Calculated properties

Ge4 Nb5 (space group Pnma) was studied in linear response in PBEsol, where its electron-phonon coupling λ equals 0.75.
Within linear response in PBEsol, Ca1 Co1 Ni1 Si2 (space group I-4m2) is found to have an electron-phonon coupling λ of 0.23.